Calculated properties

Al2O3 (space group P63/mmc) | HSE06 | theoretical direct band gap: 6.237 eV [experiment: Al2O3 (α, R-3c): band gap = 8.8 eV (direct)]
YLaSbSe (space group P2/m) | PET-OMat-S (machine-learned potential) | shear modulus (VRH average): 31.32 GPa | VRH Young's modulus: 80.43 GPa | largest normal-mode wavenumber at the simulation cell's Brillouin-zone center: 176.3 1/cm | energy of mixing ΔE_mix (reference states: La2SbSe and Y2SbSe, both in space group R-3m): 29.36 meV/atom | Voigt-Reuss-Hill Poisson ratio ν_VRH: 0.284 | polycrystalline longitudinal sound velocity: 4.146 km s⁻¹
CoFeTiSi (space group F-43m) | GGA-PBEsol (remark: without LO-TO splitting) | highest optical phonon frequency at Γ: 336 1/cm
CuAg2Mo2 (space group I4mm) | HSE06 | E_form: 0.5 eV/atom